DFT results

- OH⁻-induced splitting of the Si–Si linkage in SiH2(OH)-SiH3 (a molecular model of silicon) in water with N(CH3)4⁺ present, associative mechanism, 3 additional explicit waters, preformed etchant complex at 1 mol/L: r2SCAN-D4/SMD//B3LYP-D4 (remark: this method missed its lab check) G(product complex) − G(separated reactants) at 25 °C -111.6 kJ mol⁻¹
- aqueous [Ru(C5H7O2)(OH)3(H2O)], octahedral, triplet, ligand bound by 2 carbonyl O; ligand, in any protonation state: acetylacetonate: B3LYP-D4/C-PCM with no outer waters O–H bond length of the H with the most positive partial charge 0.973 angstrom, zero-point energy correction 466.1 kJ mol⁻¹, coordination number of ruthenium 6